DFT results

| Crystal | Space group | Case | Theory | Remark | Result |
|---|---|---|---|---|---|
| A15 GaNb3 | Pm-3n, cubic | substitutional lead impurity at the gallium site, 1 in 8 | DFT (PBEsol) | doubtful: it includes the strain energy of another functional's geometry | substitutional energy 1.1 eV |
| SiP (silicon phosphide) | - | two-dimensional (2D) nanosheet | r2SCAN meta-GGA | - | electron affinity 3.9 eV |